Calculated properties

AuGaTe2 [P4/nmm, No. 129] by PBE+D3(BJ) (remark: doubtful) => DOS within ~0.2 eV of E_F 0.373 states/eV per atom
Ni2HgSi [P4/mmm] by DFT-PBE => DOS within ~0.2 eV of E_F 0.355 states/eV per atom, average band velocity magnitude at E_F 6.040 10⁵ m/s, Voigt–Reuss–Hill shear modulus 41.65 GPa, E_Hill 113.3 GPa, C11 209.5 GPa, C12 130.4 GPa
SnMoSe4 [P-3m1], on the lattice of SnMoS4 by r²SCAN+rVV10 (remark: doubtful) => DOS within ~0.2 eV of E_F 0.189 states/eV per atom
HfWN2 [P-6m2, No. 187], on the lattice of TiWN2 by DFT-PBEsol => DOS within ~0.2 eV of E_F 0.196 states/eV per atom, average band velocity magnitude at E_F 3.218 10⁵ m/s
GeGa2Te4 [R-3m, No. 166], at 1.5 GPa by r²SCAN+D3(BJ) => DOS within ~0.2 eV of E_F 0.420 states/eV per atom
TaVN2 [Imm2] by DFT-PBEsol => DOS within ~0.2 eV of E_F 0.095 states/eV per atom
Mo2RhPt [Pmm2], -0.8% biaxial strain in the (100) plane by DFT (r2SCAN) => DOS within ~0.2 eV of E_F 0.800 states/eV per atom
MoVTe2Se2 [P3m1], +1% biaxial strain in the (0001) plane by DFT (LDA) => DOS within ~0.2 eV of E_F 0.336 states/eV per atom, spin polarization around the Fermi energy -39.15 %, max. atomic spin moment m_s 0.850 Bohr magnetons, E_strained − E_unstrained 2.372 meV/atom, direction-averaged in-plane stress σ_ip (positive for tension) 1.701 GPa
Au3In4Sn [P4mm, No. 99], on the lattice of Cu3In4Sn by PBE+D3(BJ) (remark: doubtful) => DOS within ~0.2 eV of E_F 0.381 states/eV per atom
HfZrN2 [C2/m, No. 12] by MS2 => DOS within ~0.2 eV of E_F 0.313 states/eV per atom
fluorite-type PtAl2 [Fm-3m], on the lattice of PtGa2 by DFT (r2SCAN) => DOS within ~0.2 eV of E_F 0.380 states/eV per atom, average band velocity magnitude at E_F 10.37 10⁵ m/s, Voigt–Reuss–Hill shear modulus 44.17 GPa, E_Hill 119.3 GPa, C11 181.4 GPa, C12 108.3 GPa
Ba2HfZrP4 [P4mm, No. 99], +1% biaxial strain in the (001) plane by DFT-PBEsol (remark: doubtful) => DOS within ~0.2 eV of E_F 0.070 states/eV per atom
La2TiVO6 [Fm-3m, No. 225] by DFT (r2SCAN) => DOS within ~0.2 eV of E_F 0.225 states/eV per atom, spin polarization around the Fermi energy 25.43 %
PdRh3 [Pm-3m, No. 221] by DFT-PBEsol => DOS within ~0.2 eV of E_F 1.822 states/eV per atom, Voigt–Reuss–Hill shear modulus 129.7 GPa, E_Hill 335.5 GPa, C11 394.3 GPa, C12 208.7 GPa, C44 162.3 GPa
CuInAl [Fmmm, No. 69] by DFT-PBE => DOS within ~0.2 eV of E_F 0.371 states/eV per atom
Ba2SbNbO6 [P4/mmm, No. 123] by DFT-PBEsol (remark: doubtful) => DOS within ~0.2 eV of E_F 0.136 states/eV per atom
AuNi3Sn4 [C2/m] by DFT (r2SCAN) => DOS within ~0.2 eV of E_F 0.479 states/eV per atom
Hf3TiN4 [Cmmm, No. 65], +2% biaxial strain in the (100) plane by DFT-PBE => DOS within ~0.2 eV of E_F 0.377 states/eV per atom, E_strained − E_unstrained 13.76 meV/atom, direction-averaged in-plane stress σ_ip (positive for tension) 9.761 GPa
Co2Ni [P4/nmm, No. 129] by DFT-PBEsol => DOS within ~0.2 eV of E_F 1.077 states/eV per atom, spin polarization around the Fermi energy -71.93 %, max. atomic spin moment m_s 1.738 Bohr magnetons
Zr3CN [R3c, No. 161], +3% biaxial strain in the (0001) plane by DFT (LDA) => DOS within ~0.2 eV of E_F 0.781 states/eV per atom
MnGaSe2Br [P2/m, No. 10] by MS2 (remark: not the ground state) => DOS within ~0.2 eV of E_F 0.024 states/eV per atom, spin polarization around the Fermi energy 11.17 %, max. atomic spin moment m_s 4.485 Bohr magnetons
TiVO4 [Cmmm, No. 65], -2.4% biaxial strain in the (100) plane by DFT-PBEsol => DOS within ~0.2 eV of E_F 0.433 states/eV per atom, spin polarization around the Fermi energy 91.79 %, max. atomic spin moment m_s 0.706 Bohr magnetons, E_strained − E_unstrained 23.61 meV/atom, direction-averaged in-plane stress σ_ip (positive for tension) -16.39 GPa
HfCrN2 [P-3m1], on the lattice of HfMoN2 by DFT-PBEsol => DOS within ~0.2 eV of E_F 0.557 states/eV per atom, average band velocity magnitude at E_F 2.550 10⁵ m/s, spin polarization around the Fermi energy 8.72 %, max. atomic spin moment m_s 2.086 Bohr magnetons
Be4TiV [F-43m, No. 216] by DFT-PBEsol => DOS within ~0.2 eV of E_F 0.760 states/eV per atom, spin polarization around the Fermi energy -45.52 %, max. atomic spin moment m_s 1.325 Bohr magnetons
anti-CdI2-type Ti2O, +0.5% biaxial strain in the (0001) plane by DFT-PBEsol => DOS within ~0.2 eV of E_F 0.363 states/eV per atom, E_strained − E_unstrained 0.619 meV/atom, direction-averaged in-plane stress σ_ip (positive for tension) 1.790 GPa
IrPt2NiSi4 [Pm], -3% biaxial strain in the (001) plane by DFT-PBEsol => DOS within ~0.2 eV of E_F 0.254 states/eV per atom, E_strained − E_unstrained 28.61 meV/atom, direction-averaged in-plane stress σ_ip (positive for tension) -11.25 GPa
Ti2IrPdSi4 [Pm] by DFT (r2SCAN) => DOS within ~0.2 eV of E_F 0.486 states/eV per atom
YGaTe2H2 [Pmm2, No. 25] by DFT-PBE => DOS within ~0.2 eV of E_F 0.199 states/eV per atom
TaMnB2 [Amm2, No. 38] by DFT-PBEsol => DOS within ~0.2 eV of E_F 0.543 states/eV per atom, average band velocity magnitude at E_F 3.089 10⁵ m/s, spin polarization around the Fermi energy 35.29 %, max. atomic spin moment m_s 1.622 Bohr magnetons
CuGaSn [I4mm, No. 107] by DFT-PBE => DOS within ~0.2 eV of E_F 0.394 states/eV per atom, average band velocity magnitude at E_F 11.37 10⁵ m/s
VNCl [Cmmm, No. 65], at 2 GPa by r²SCAN+D3(BJ)-ATM => DOS within ~0.2 eV of E_F 0.193 states/eV per atom, spin polarization around the Fermi energy 43.90 %, max. atomic spin moment m_s 0.980 Bohr magnetons
WGeSi [I4mm, No. 107], +1.12% shear strain between [100] and [001] by DFT-PBEsol => DOS within ~0.2 eV of E_F 0.161 states/eV per atom, average band velocity magnitude at E_F 4.932 10⁵ m/s, E_strained − E_unstrained 1.026 meV/atom, σ_shear 2.067 GPa